Simulation summary

According to GW (G0W0 from HSE06), Ag4ICl3 (Pm-3m) has a computed band gap of 2.37 eV.